LDA (VWN) run on CoSeS (P3m1), sheet, 3 layers finished: density of states within about 0.2 eV of the Fermi energy = 0.687 states/eV per atom
HSE run on monoclinic HfPdSi (hafnium palladium silicide) (P2_1/m), (010)-oriented surface, 7.8 Å thick finished: work function φ = 4.44 eV
r²SCAN run on Cr3Si (Pm-3n), Sb substituting for Si, 1 in 8 finished: density of states within about 0.4 eV of the Fermi energy = 0.685 states/eV per atom
GGA-PBEsol run on monoclinic LiFeSi2O6 (C2/c) (remark: not the ground state) finished: formation energy per atom = -2.35 eV per atom
optB88-vdW run on A15 Nb3Ge, point defect Na_Nb, on 1 of 24 sublattice sites finished: density of states within about 0.4 eV of the Fermi energy = 0.946 states/eV per atom
GGA-PBEsol run on Y3Sc7, (100) film, about 8 Å thick ({110} on the underlying cubic axes), with Hf for the outermost Sc finished: density of states within about 0.2 eV of the Fermi energy = 1.726 states/eV per atom
r²SCAN+D3(BJ) run on orthorhombic YInO3 (yttrium indium oxide) (Pnma), (001)-oriented surface, 8.2 Å thick finished: γ_surf = 1.65 J/m^2
HSE run on trigonal YSc5Ga6O18 (yttrium scandium gallium oxide) (P3) finished: theoretical band gap = 4.92 eV
GGA-PBEsol run on monoclinic In2Ti2O7 (indium titanium oxide) (C2/m), point defect H_O (2-fold site), on 1 of 21 sublattice sites (remark: doubtful: the moment doesn't fit the electron count, so bands are partly filled on this k-mesh) finished: net μ_spin per cell = 0.842 Bohr magnetons, maximum site-projected spin moment = 0.244 Bohr magnetons
r²SCAN run on monoclinic Na4MgSi2Se6 (C2), point defect In_Si, on 1 of 4 sublattice sites finished: theoretical largest Eg near the Fermi energy = 2.223 eV, theoretical ε(lowest unoccupied) − ε(highest occupied) = 0.482 eV [expt.: undoped Na4MgSi2Se6 (monoclinic, C2): band gap = 2.85 eV]
mBEEF run on Sn5Se6 (C2/m), In substituting for Sn (site 3 of 3), 20% In finished: density of states within about 0.4 eV of the Fermi energy = 0.329 states/eV per atom
r²SCAN run on monoclinic La2Ru2CGe2 (C2/m), point defect P_C, on 1 of 4 sublattice sites finished: density of states within about 0.4 eV of the Fermi energy = 0.489 states/eV per atom